Calculated properties

crystal & space group & system & theory & remark & result \\
\hline
trigonal Nb2LiNaS4 & P-3m1, trigonal & - & HSE06 & - & bulk modulus 87 GPa \\
monoclinic C6H4BCl3N2Se & C2/m, monoclinic & - & r2SCAN+D3(BJ) & doubtful & hole mass (harmonic mean over directions) 2.425 m_e \\
monoclinic Cu7Ag & P2/m, monoclinic & - & RPA@r2SCAN & doubtful: it includes the strain energy of another functional's geometry & formation energy 0.04 eV/atom \\
trigonal BiCaAsO6 & P312, trigonal & - & HSE12 & - & calculated band gap 3.86 eV \\
hexagonal In2PtIrMg4 & P-6m2, hexagonal & - & vdW-DF3-opt1 & - & density of states within about 0.2 eV of the Fermi level 0.512 states/eV per atom \\
BaInCuS3 & Cmcm & - & vdW-DF2 & doubtful: it includes the strain energy of another functional's geometry & formation energy -1.07 eV/atom \\
orthorhombic Rh2TaB4 & Immm, orthorhombic & - & PBEsol+DMFT & - & largest lasting moment of a d shell in the paramagnet 0.041 μB; largest instantaneous moment of a d shell 1.259 μB; mass enhancement of the quasiparticles 1.054 \\
tetragonal Fe4YBaP4 & P4/mmm, tetragonal & under 3 GPa pressure & MACE-MPA-0 (machine-learned potential) & - & bulk modulus 91 GPa \\